Relaxed structures from a DFT study of O on Sb's site at the Ga core of the 30° Shockley partial in GaSb (F-43m)

They can include metastable forms and reference structures, such as a clean host or a free molecule. Learned potentials proposed many of the starting structures, and made any amorphous part.

The defect in the dipole's cell (Ga288OSb287), relaxed in r2SCAN:
576
Lattice="23.1983 -21.2788 1.0439 21.9976 21.2788 -0.9209 0 0 17.3492" pbc="T T T"
Sb 13.516 10.185 -0.387
Ga 16.038 11.067 -0.251
Ga 31.074 11.057 -0.316
Sb 18.605 6.638 -0.19
Sb 26.125 6.623 -0.153
Ga 21.114 7.512 -0.153
Ga 28.612 7.512 -0.206
Sb 21.086 10.167 -0.17
Sb 28.589 10.159 -0.219
Ga 23.59 11.047 -0.164
Sb 16.064 13.737 -0.232
Ga 26.092 14.589 -0.162
Sb 23.72 3.082 -0.069
Ga 18.676 3.983 -0.114
Ga 26.213 3.972 -0.101
Sb 23.593 13.703 -0.131
Ga 18.591 14.599 -0.146
Sb 26.12 17.244 -0.086
Sb 18.653 17.257 -0.065
Ga 21.174 18.156 -0.032
Sb 21.347 -0.454 0.08
Ga 16.466 0.449 0.066
Ga 23.836 0.429 0.06
Ga 33.331 4.232 0.132
Sb 14.022 -0.484 0.16
Ga 14.042 -3.145 0.308
Ga 29.074 -3.097 0.265
Sb 31.696 -7.494 0.431
Sb 34.237 -3.86 0.434
Ga 11.612 -6.826 0.499
Ga 34.21 -6.552 0.535
Sb 11.63 -4.214 0.51
Sb 9.083 -7.589 0.638
Ga 6.609 -3.133 0.772
Ga 36.776 -3.047 0.937
Sb 6.648 -0.457 0.93
Ga 4.21 0.477 1.038
Sb 44.587 -0.456 1.169
Ga 42.108 0.444 1.227
Sb 4.555 3.119 1.282
Sb 36.929 -0.403 1.405
Ga 7.112 3.986 1.358
Sb 7.175 6.648 1.467
Ga 37.322 4.068 1.559
Sb 37.348 6.697 1.646
Ga 9.713 7.502 1.687
Sb 12.364 3.043 1.836
Sb 32.335 10.227 1.841
Ga 12.253 11.101 1.754
Sb 34.865 3.179 1.885
Sb 14.811 6.636 1.868
Ga 32.323 7.597 1.857
Sb 17.309 10.182 1.933
Sb 10.368 -0.674 2.007
Ga 14.87 3.975 1.964
Sb 22.373 6.624 2.026
Sb 29.861 6.648 1.964
Ga 17.328 7.521 1.963
Ga 24.871 7.505 2.02
Sb 24.841 10.158 2.002
Ga 27.336 11.04 1.961
Ga 19.826 11.053 1.996
Sb 19.84 13.712 2.027
Sb 27.332 13.689 1.987
Ga 22.35 14.596 2.048
Sb 19.95 3.091 2.078
Sb 27.416 3.081 2.102
Ga 22.451 3.971 2.09
Ga 29.874 4 2.095
Sb 22.4 17.253 2.13
Ga 24.907 18.151 2.111
Sb 25.135 -0.459 2.221
Sb 32.496 -0.451 2.153
Ga 27.625 0.43 2.185
Sb 20.169 -18.166 2.295
Ga 22.697 -17.271 2.296
Sb 17.617 -0.451 2.295
Ga 12.739 0.438 2.274
Ga 20.104 0.442 2.251
Sb 22.812 -14.618 2.405
Ga 25.33 -13.732 2.423
Sb 20.331 -7.527 2.45
Ga 22.833 -6.645 2.435
Sb 22.775 -3.991 2.37
Ga 17.759 -3.105 2.396
Ga 25.278 -3.111 2.377
Ga 17.845 -13.708 2.476
Sb 17.851 -11.061 2.508
Sb 25.36 -11.074 2.459
Ga 20.35 -10.179 2.461
Ga 27.878 -10.193 2.511
Sb 27.875 -7.533 2.489
Ga 15.319 -6.666 2.531
Sb 15.278 -4.012 2.484
Sb 30.351 -3.985 2.48
Ga 32.862 -3.069 2.538
Ga 12.854 -10.227 2.65
Ga 30.39 -6.644 2.575
Ga 10.339 -3.262 2.616
Sb 32.94 -11.096 2.679
Sb 12.838 -7.584 2.687
Sb 35.477 -7.496 2.738
Ga 34.797 0.644 2.686
Ga 7.826 -6.716 2.825
Sb 7.844 -4.074 2.885
Ga 38.011 -6.657 2.982
Ga 8.105 0.45 2.991
Sb 38.073 -3.998 3.07
Ga 40.618 -3.132 3.164
Sb 3.046 -0.46 3.211
Ga 0.571 0.453 3.271
Sb 40.89 -0.477 3.386
Ga 38.424 0.384 3.485
Sb 8.423 3.067 3.513
Sb 38.531 3.078 3.672
Ga 36.108 7.569 3.838
Ga 10.993 3.881 3.928
Sb 10.991 6.573 3.888
Ga 33.6 4.173 4.023
Sb 33.59 6.779 3.999
Ga 13.511 7.501 4.01
Sb 13.515 10.181 3.951
Ga 31.081 11.072 4.037
Ga 28.616 7.53 4.142
Sb 28.592 10.177 4.124
Ga 16.038 11.059 4.094
Sb 16.062 13.724 4.122
Sb 16.161 3.091 4.177
Sb 31.194 3.086 4.194
Ga 18.677 3.976 4.233
Sb 18.599 6.634 4.152
Sb 26.131 6.627 4.19
Ga 21.111 7.508 4.19
Sb 21.088 10.165 4.168
Ga 23.594 11.048 4.177
Sb 23.604 13.706 4.205
Ga 18.585 14.593 4.201
Ga 26.108 14.593 4.177
Sb 26.157 17.252 4.248
Ga 31.267 0.401 4.337
Sb 23.702 3.083 4.28
Ga 26.18 3.975 4.271
Sb 18.645 17.25 4.292
Ga 21.162 18.148 4.316
Sb 21.4 -0.453 4.406
Sb 28.801 -0.462 4.41
Ga 16.301 0.446 4.436
Ga 23.886 0.433 4.387
Sb 23.958 -18.161 4.459
Ga 19.012 -17.275 4.528
Ga 26.49 -17.266 4.493
Ga 21.515 -3.105 4.531
Sb 19.078 -14.618 4.622
Sb 26.583 -14.61 4.595
Ga 21.578 -13.725 4.588
Sb 21.597 -11.069 4.626
Ga 24.104 -10.187 4.627
Sb 24.089 -7.531 4.614
Ga 26.6 -6.655 4.644
Ga 19.081 -6.645 4.622
Sb 19.023 -3.993 4.562
Sb 26.544 -4 4.57
Ga 14.016 -3.126 4.649
Ga 29.05 -3.108 4.614
Sb 13.8 -0.479 4.553
Ga 29.111 -13.73 4.668
Sb 29.152 -11.065 4.693
Ga 16.609 -10.18 4.69
Sb 16.587 -7.533 4.686
Sb 14.12 -11.081 4.787
Ga 31.679 -10.183 4.822
Sb 31.697 -7.505 4.767
Ga 11.552 -6.653 4.845
Sb 34.249 -3.885 4.771
Ga 34.218 -6.571 4.871
Sb 11.528 -3.983 4.861
Sb 9.072 -7.565 4.982
Ga 6.67 -3.152 5.107
Ga 36.818 -3.089 5.239
Sb 6.915 -0.484 5.209
Ga 34.901 0.68 5.197
Ga 4.414 0.449 5.328
Sb 44.513 -0.463 5.541
Ga 42.037 0.443 5.615
Sb 4.571 3.109 5.603
Sb 37.195 -0.47 5.676
Ga 7.119 3.977 5.674
Sb 7.183 6.642 5.792
Ga 37.346 4.068 5.854
Sb 37.367 6.701 5.971
Ga 9.718 7.497 6.018
Sb 34.887 3.187 6.071
Ga 12.253 11.097 6.092
Sb 12.324 3.024 6.19
Sb 14.797 6.621 6.211
Ga 32.339 7.596 6.193
Sb 32.339 10.224 6.191
Ga 14.847 3.954 6.309
Ga 29.928 3.989 6.343
Sb 29.877 6.642 6.294
Ga 17.317 7.51 6.305
Sb 17.306 10.172 6.276
Sb 24.843 10.155 6.345
Ga 19.825 11.045 6.333
Ga 27.339 11.034 6.31
Sb 27.327 13.682 6.338
Sb 32.748 -0.385 6.429
Sb 19.961 3.093 6.425
Sb 27.455 3.086 6.432
Sb 22.38 6.624 6.368
Ga 24.879 7.503 6.364
Sb 19.846 13.703 6.362
Ga 22.355 14.593 6.382
Ga 24.919 18.156 6.436
Ga 22.463 3.971 6.451
Sb 22.413 17.25 6.46
Sb 17.653 -0.453 6.568
Sb 25.103 -0.46 6.593
Ga 20.135 0.444 6.552
Ga 27.579 0.432 6.573
Sb 20.248 -18.17 6.678
Ga 22.752 -17.267 6.657
Sb 22.823 -14.611 6.748
Sb 22.771 -3.99 6.715
Ga 17.764 -3.105 6.722
Ga 25.272 -3.111 6.72
Ga 17.859 -13.702 6.806
Ga 25.334 -13.719 6.765
Sb 17.858 -11.055 6.849
Sb 25.368 -11.062 6.798
Ga 20.356 -10.174 6.802
Sb 20.33 -7.522 6.795
Sb 27.888 -7.52 6.826
Ga 22.832 -6.643 6.779
Sb 15.283 -4.011 6.805
Sb 30.377 -3.962 6.811
Ga 12.575 0.424 6.774
Ga 27.886 -10.182 6.851
Ga 15.327 -6.662 6.859
Ga 30.407 -6.627 6.907
Ga 32.891 -3.024 6.855
Sb 32.94 -11.101 7.017
Ga 12.851 -10.218 6.957
Sb 12.844 -7.58 6.956
Sb 35.472 -7.502 7.083
Ga 10.309 -3.259 7.141
Ga 7.825 -6.737 7.189
Ga 38.002 -6.655 7.331
Sb 7.822 -4.095 7.267
Sb 38.05 -3.992 7.429
Ga 40.593 -3.123 7.512
Sb 3.107 -0.454 7.472
Ga 0.632 0.454 7.549
Ga 7.935 0.477 7.497
Sb 10.291 -0.667 7.755
Sb 40.779 -0.46 7.779
Ga 38.3 0.478 7.917
Sb 8.382 3.09 7.866
Sb 38.538 3.137 7.998
Ga 33.62 4.055 8.246
Sb 10.98 6.581 8.231
Ga 36.119 7.573 8.163
Ga 10.97 3.893 8.276
Sb 33.629 6.691 8.301
Ga 13.504 7.505 8.35
Sb 13.514 10.185 8.291
Ga 31.092 11.03 8.398
Ga 16.038 11.062 8.434
Sb 16.174 3.086 8.511
Sb 31.189 3.121 8.509
Sb 18.604 6.637 8.488
Sb 26.142 6.619 8.535
Ga 21.114 7.512 8.526
Ga 28.635 7.499 8.48
Sb 28.599 10.149 8.466
Sb 21.085 10.167 8.507
Ga 23.59 11.048 8.515
Sb 16.065 13.729 8.462
Sb 23.593 13.703 8.547
Ga 18.592 14.593 8.531
Ga 26.092 14.589 8.517
Ga 31.422 0.476 8.583
Sb 23.749 3.086 8.631
Ga 18.675 3.983 8.567
Ga 26.254 3.968 8.625
Sb 18.66 17.249 8.615
Sb 26.121 17.244 8.592
Ga 21.181 18.152 8.645
Sb 28.929 -0.446 8.706
Ga 16.465 0.449 8.743
Ga 23.848 0.432 8.749
Sb 23.997 -18.163 8.813
Ga 26.52 -17.267 8.831
Sb 14.022 -0.485 8.835
Sb 21.356 -0.447 8.761
Ga 19.036 -17.265 8.868
Sb 26.593 -14.61 8.927
Ga 21.583 -13.72 8.928
Sb 19.012 -3.985 8.904
Sb 26.561 -3.985 8.905
Ga 21.507 -3.099 8.873
Ga 29.071 -3.098 8.944
Sb 19.083 -14.609 8.96
Ga 29.121 -13.738 9.002
Sb 21.606 -11.065 8.964
Sb 29.154 -11.07 9.03
Ga 16.6 -10.179 9.027
Ga 24.112 -10.18 8.966
Sb 16.574 -7.53 9.027
Sb 24.101 -7.523 8.951
Ga 19.069 -6.639 8.963
Ga 26.612 -6.643 8.98
Ga 14.042 -3.147 8.985
Sb 14.102 -11.06 9.122
Sb 31.691 -7.503 9.106
Sb 34.228 -3.88 9.107
Ga 31.679 -10.182 9.159
Ga 11.611 -6.826 9.175
Ga 34.209 -6.566 9.212
Sb 11.629 -4.214 9.185
Sb 9.09 -7.609 9.331
Ga 6.61 -3.133 9.45
Ga 36.774 -3.053 9.589
Sb 6.648 -0.456 9.607
Ga 4.211 0.478 9.715
Sb 44.603 -0.461 9.843
Ga 42.13 0.441 9.9
Sb 4.554 3.12 9.961
Ga 7.113 3.987 10.034
Sb 36.963 -0.408 10.054
Sb 7.175 6.65 10.144
Ga 37.366 4.06 10.192
Sb 37.365 6.698 10.308
Sb 34.881 3.26 10.389
Ga 9.713 7.504 10.363
Ga 12.253 11.108 10.433
Sb 12.361 3.041 10.509
Sb 14.809 6.635 10.543
Ga 32.404 7.477 10.538
Sb 32.369 10.139 10.537
Ga 14.865 3.975 10.637
Sb 29.909 6.624 10.641
Ga 17.325 7.519 10.64
Sb 17.309 10.18 10.615
Ga 27.339 11.038 10.636
Sb 10.367 -0.675 10.683
Sb 22.376 6.624 10.702
Ga 24.875 7.506 10.695
Sb 24.842 10.158 10.678
Ga 19.824 11.054 10.672
Sb 19.839 13.712 10.705
Sb 27.334 13.688 10.663
Ga 22.349 14.597 10.725
Sb 32.537 -0.428 10.842
Sb 19.953 3.091 10.756
Sb 27.559 3.09 10.797
Ga 22.455 3.97 10.771
Ga 30.074 3.978 10.769
Sb 22.401 17.253 10.809
Ga 24.907 18.152 10.787
Sb 25.164 -0.448 10.905
Ga 12.738 0.437 10.948
Ga 20.104 0.442 10.927
Ga 27.664 0.436 10.874
Sb 20.248 -18.172 11.023
Ga 22.754 -17.268 11
Sb 22.784 -3.982 11.048
Sb 17.616 -0.451 10.971
Sb 22.824 -14.613 11.088
Ga 17.854 -13.7 11.141
Ga 25.338 -13.726 11.103
Sb 25.366 -11.068 11.138
Ga 20.358 -10.172 11.135
Sb 20.337 -7.52 11.126
Ga 22.84 -6.636 11.112
Ga 17.759 -3.104 11.073
Ga 25.288 -3.101 11.057
Sb 17.86 -11.054 11.181
Ga 27.883 -10.186 11.188
Sb 27.881 -7.525 11.166
Ga 15.319 -6.666 11.21
Ga 30.397 -6.633 11.248
Sb 15.278 -4.012 11.161
Sb 30.36 -3.972 11.155
Ga 32.872 -3.051 11.207
Ga 34.829 0.761 11.188
Ga 12.851 -10.221 11.325
Ga 10.339 -3.263 11.292
Sb 32.94 -11.092 11.358
Sb 12.837 -7.581 11.365
Sb 35.474 -7.486 11.422
Ga 7.828 -6.718 11.504
Sb 7.845 -4.076 11.562
Ga 38.004 -6.632 11.665
Ga 8.107 0.453 11.666
Sb 38.054 -3.962 11.756
Ga 40.613 -3.136 11.836
Sb 3.047 -0.459 11.889
Ga 0.573 0.454 11.952
Sb 40.91 -0.485 12.055
Ga 38.452 0.377 12.14
Sb 8.425 3.07 12.189
Sb 38.528 3.059 12.312
Ga 36.128 7.589 12.498
Ga 10.994 3.883 12.602
Sb 10.992 6.575 12.564
Sb 13.515 10.184 12.627
Sb 33.677 6.646 12.725
Ga 13.511 7.503 12.684
Ga 31.096 11.049 12.695
Sb 16.155 3.09 12.848
Ga 33.966 3.993 12.771
Sb 18.598 6.631 12.825
Ga 28.631 7.521 12.795
Sb 21.086 10.166 12.841
Sb 28.6 10.169 12.792
Ga 16.035 11.068 12.77
Ga 23.591 11.051 12.848
Sb 16.057 13.737 12.798
Ga 26.107 14.595 12.849
Sb 23.732 3.085 12.945
Sb 31.41 3.086 12.935
Ga 18.67 3.974 12.903
Ga 26.224 3.969 12.918
Sb 26.143 6.623 12.858
Ga 21.109 7.509 12.86
Sb 23.604 13.708 12.88
Ga 18.583 14.598 12.877
Sb 26.157 17.253 12.923
Sb 18.637 17.256 12.97
Ga 21.155 18.152 12.991
Sb 21.404 -0.451 13.079
Sb 28.864 -0.445 13.094
Ga 16.297 0.445 13.11
Ga 23.89 0.434 13.058
Ga 31.347 0.416 13.06
Sb 23.98 -18.162 13.165
Ga 19.01 -17.27 13.213
Ga 26.507 -17.263 13.184
Sb 19.025 -3.993 13.238
Sb 26.562 -3.988 13.247
Ga 21.517 -3.104 13.207
Sb 13.798 -0.48 13.227
Sb 19.069 -14.62 13.295
Sb 26.589 -14.606 13.275
Ga 21.574 -13.725 13.266
Ga 29.116 -13.724 13.347
Sb 21.595 -11.069 13.302
Ga 24.105 -10.182 13.304
Sb 24.095 -7.526 13.29
Ga 19.082 -6.645 13.298
Ga 26.608 -6.643 13.322
Ga 14.015 -3.127 13.325
Ga 29.072 -3.091 13.297
Sb 29.156 -11.057 13.37
Ga 16.615 -10.182 13.364
Sb 16.59 -7.535 13.363
Sb 31.699 -7.489 13.444
Sb 34.235 -3.854 13.449
Sb 14.127 -11.071 13.456
Ga 31.681 -10.171 13.5
Ga 11.55 -6.653 13.52
Sb 11.527 -3.984 13.537
Ga 34.215 -6.548 13.554
Sb 9.077 -7.582 13.653
Ga 35.042 1.145 13.669
Ga 6.669 -3.146 13.778
Ga 36.771 -2.997 13.905
Sb 6.914 -0.48 13.883
Ga 4.414 0.451 14.005
O 35.221 3.121 13.998
Sb 44.503 -0.458 14.219
Sb 37.148 -0.349 14.337
Ga 42.024 0.447 14.294
Sb 4.583 3.109 14.288
Ga 36.984 3.859 14.353
Ga 7.128 3.979 14.354
Sb 7.188 6.645 14.469
Sb 37.263 6.552 14.617
Ga 9.721 7.502 14.694
Ga 32.34 7.564 14.827
Ga 12.255 11.106 14.767
Sb 12.323 3.025 14.865
Sb 14.797 6.621 14.885
Sb 17.307 10.173 14.946
Sb 32.347 10.2 14.854
Ga 14.847 3.953 14.981
Ga 29.966 4.002 14.976
Sb 22.377 6.624 15.034
Sb 29.872 6.646 14.964
Ga 17.317 7.51 14.976
Ga 24.875 7.504 15.022
Sb 24.84 10.156 15.012
Ga 19.824 11.048 15.006
Ga 27.336 11.034 14.971
Sb 19.845 13.706 15.036
Sb 27.327 13.683 15.006
Sb 32.928 -0.17 15.13
Sb 19.956 3.091 15.087
Sb 27.484 3.084 15.087
Ga 22.456 3.971 15.099
Ga 22.354 14.596 15.055
Sb 22.41 17.253 15.134
Ga 24.917 18.157 15.109
Sb 17.649 -0.456 15.241
Ga 20.13 0.442 15.221
Ga 27.585 0.428 15.232
Ga 22.733 -17.262 15.345
Sb 25.106 -0.462 15.26
Sb 20.215 -18.167 15.369
Sb 22.82 -14.608 15.425
Ga 25.336 -13.711 15.441
Sb 22.768 -4 15.389
Ga 17.762 -3.108 15.396
Ga 25.271 -3.116 15.393
Ga 12.575 0.424 15.448
Ga 17.783 -13.795 15.478
Sb 17.817 -11.121 15.52
Sb 25.375 -11.052 15.473
Ga 20.322 -10.213 15.476
Ga 27.896 -10.16 15.527
Sb 20.315 -7.55 15.469
Sb 27.911 -7.491 15.501
Ga 15.325 -6.667 15.533
Ga 22.82 -6.658 15.453
Sb 15.281 -4.015 15.479
Sb 30.437 -3.887 15.488
Ga 32.961 -2.869 15.538
Ga 12.853 -10.223 15.626
Sb 12.842 -7.585 15.631
Ga 30.436 -6.572 15.585
Sb 32.943 -11.094 15.692
Sb 35.472 -7.49 15.757
Ga 7.821 -6.729 15.845
Ga 10.309 -3.258 15.816
Sb 7.821 -4.089 15.934
Ga 37.993 -6.614 15.994
Sb 38.025 -3.939 16.086
Sb 3.101 -0.452 16.147
Ga 40.577 -3.109 16.185
Ga 0.625 0.455 16.226
Ga 7.936 0.478 16.171
Sb 10.292 -0.667 16.43
Sb 40.753 -0.447 16.457
Sb 8.388 3.09 16.544
Ga 38.265 0.477 16.612
Sb 38.296 3.133 16.603
Ga 36.137 7.547 16.826
Sb 10.983 6.582 16.906
Ga 10.974 3.894 16.953
Sb 33.609 6.762 16.996
Ga 13.507 7.505 17.023
Ga 31.415 0.455 17.238
Sb 16.174 3.087 17.183
Sb 31.045 3.095 17.224
Sb 28.914 -0.446 17.375
Sb 23.989 -18.163 17.488
Ga 18.867 -17.277 17.494
Ga 26.515 -17.265 17.506
Ga 21.501 -3.106 17.543
Sb 19.045 -14.628 17.633
Sb 26.593 -14.608 17.6
Ga 21.559 -13.734 17.598
Sb 21.59 -11.077 17.636
Ga 24.101 -10.187 17.638
Sb 24.097 -7.53 17.623
Ga 19.063 -6.649 17.634
Sb 19.007 -3.994 17.576
Sb 26.562 -3.988 17.577
Ga 29.122 -13.735 17.675
Sb 29.157 -11.066 17.704
Ga 16.593 -10.196 17.698
Sb 16.569 -7.543 17.699
Ga 26.61 -6.645 17.651
Sb 14.096 -11.08 17.79
Ga 31.68 -10.175 17.832
